First-principles data

According to HISS + one-dimensional multiphonon theory with HSE06 coupling, a hafnium interstitial in monoclinic hafnium dioxide (space group P21/c, monoclinic) (net spin 0 μB at charge +4 and 1 μB at charge +3) (remark: an unsure charge correction; other routes probably dominate; such values missed their lab check badly, and real capture can be far faster) has a direct multiphonon capture cross-section at 300 K (electron capture at charge +4) of 5.3e-22 cm².